r²SCAN+D3(BJ) run on Y₂Sc₃AlN₆ in Pm, monoclinic, neutral Al-on-Y antisite (site 2 of 2), 24-atom simulation cell, with respect to the elemental phases finished: defect formation energy = 1.78 eV
optB88-vdW run on BaRh₂In(101̄0) slab in P6₃/mmc, hexagonal, film thickness 4.0 Å (remark: doubtful: it includes the strain energy of another functional's geometry) finished: surface energy = 1.33 J/m²
r2SCAN meta-GGA run on Ag₈PdZnAl₂ in P4mm, tetragonal, middle dopant pair (remark: doubtful) finished: interaction energy of the pair (negative for attraction) = -0.170 eV
PBEsol+DMFT run on NiBiSe in P2₁3, cubic finished: largest lasting moment of a d shell in the paramagnet = 0.129 μB, largest instantaneous moment of a d shell = 1.005 μB
HSE06 hybrid DFT run on CaPt2O4 in P42/mmc, Pb substituting for Pt, 1 in 8 finished: substitution energy = -0.07 eV
DFT (PBEsol) run on CoAl3 in P-3m1, neutral Al vacancy (12-fold site), 36-atom cell (remark: doubtful) finished: net spin moment of the cell = 4.31 μB
r²SCAN+rVV10 run on Ba₂LuBiO₆ in C2/m, monoclinic, neutral vacancy on the O sublattice (5-fold site), 30-atom host supercell (remark: doubtful: the cell, or its vacuum, may be too small for this result) finished: computed widest gap near the Fermi level = 1.704 eV, computed gap between filled and empty levels = 1.704 eV
r²SCAN+D3(BJ) run on HfZrBr₄Cl₂ in C2, monoclinic finished: mean distance from Br to its 2 nearest neighbours = 2.674 Å
DFT (PBEsol) run on Nb₂MoZn in P4/mmm, tetragonal finished: bulk modulus = 190 GPa
PET-OMAD-S+D3(BJ) (machine-learned potential) run on cristobalite-type germanium(IV) oxide(100) slab in P4₁2₁2, tetragonal, film thickness 12.5 Å finished: surface energy = 0.66 J/m²
GAM run on Ti2VMo2 in R-3m, (0001) surface, 13.5 Å film finished: density of states within about 0.2 eV of the Fermi level = 1.294 states/eV per atom
DFT-LDA run on CaMnCl₆ in C2, monoclinic finished: largest spin moment on one atom = 3.083 μB
HSE06 hybrid DFT run on Ge2Si5 in C2/m finished: shortest distance between two atoms other than H = 2.354 Å
DFT (PBEsol) run on BaZn₂Sb₂(112̄0) slab in P3̄m1, trigonal, film thickness 9.1 Å finished: ionization potential = 3.57 eV
r2SCAN meta-GGA run on Ta₂Nb₄C₃N₃ in P3̄m1, trigonal, neutral native C interstitial, 48-atom host supercell finished: density of states within about 0.4 eV of the Fermi level = 0.295 states/eV per atom
DFT-LDA run on CsLiPbSe₂(001) slab in C2/m, monoclinic, film thickness 9.8 Å (remark: doubtful: it includes the strain energy of another functional's geometry) finished: surface energy = 0.16 J/m²
r2SCAN meta-GGA run on RbLiBr2 in P4/nmm, (100) surface, 10.0 Å film finished: computed band gap = 5.06 eV
vdW-DF2 run on Pt₅S₃Se₆Te in P3m1, trigonal, neutral native S interstitial, 45-atom host supercell finished: density of states within about 0.4 eV of the Fermi level = 0.247 states/eV per atom
r²SCAN+rVV10 run on Co₃PdNi₂(112̄0) slab in P3m1, trigonal, film thickness 7.6 Å finished: net moment = 1.26 μB per atom
DFT (PBEsol) run on NiFe(100) slab in P4/nmm, tetragonal, film thickness 7.3 Å finished: density of states within about 0.2 eV of the Fermi level = 1.136 states/eV per atom, spin polarisation near the Fermi level = -59.94 %, largest spin moment on one atom = 2.788 μB
PBEsol+DMFT run on Cr₅B₆ in Cmmm, orthorhombic, Cr-site Ni (site 2 of 3), 1/20 substitution finished: largest lasting moment of a d shell in the paramagnet = 0.326 μB, largest instantaneous moment of a d shell = 1.891 μB
HISS run on LaPtGa₃ in I4mm, tetragonal finished: density of states within about 0.2 eV of the Fermi level = 0.347 states/eV per atom
DFT (PBEsol) run on Cu₄Zn₂Sn₂SeS₃Te₄ in Cm, monoclinic finished: energy of formation = -0.27 eV per atom
PET-OMat-S (machine-learned potential) run on Zr3Ti5Cd4Au4 in Pm finished: bulk modulus = 101 GPa
r2SCAN meta-GGA run on Fe3Pt in R-3m, Pd substituting for Pt, 1 in 8 finished: density of states within about 0.4 eV of the Fermi level = 0.580 states/eV per atom, spin polarisation near the Fermi level = -51.13 %, net spin moment of the cell = 73.33 μB, largest spin moment on one atom = 3.032 μB
HSE06 hybrid DFT run on Sc₆Ga₂O in Fm3̄m, cubic finished: bulk modulus = 86 GPa
vdW-DF2 run on Hf₂Ti₃Rh in R3̄m, rhombohedral, Rh-site Co, 1/4 substitution finished: density of states within about 0.4 eV of the Fermi level = 1.341 states/eV per atom
r²SCAN+D3(BJ) run on 4Hb-TaSe2 in P63/mmc, S substituting for Se (site 2 of 2), 1 in 32 (remark: doubtful: the cells may differ in a second way, such as a distortion that only some of them made, so their differences needn't come from the stated change) finished: mean distance from the doped site to its 3 nearest neighbours = 2.441 Å
r2SCAN meta-GGA run on TiMo₅IrAg in Pmm2, orthorhombic, neutral vacancy on the Ag sublattice, 32-atom host supercell finished: density of states within about 0.4 eV of the Fermi level = 0.920 states/eV per atom
r²SCAN+SOC run on BaMg₅Pt₂(010) slab in Immm, orthorhombic, film thickness 4.1 Å (remark: doubtful) finished: density of states within about 0.2 eV of the Fermi level = 0.550 states/eV per atom
HSE06 hybrid DFT run on W₂RuSe₄(100) slab in P1̄, triclinic, film thickness 13.1 Å finished: computed smallest direct gap = 1.259 eV
PET-OMat-S (machine-learned potential) run on Nb2RhAl3 in P63/mmc, (10-10) surface, 4.5 Å film finished: surface energy = 1.81 J/m²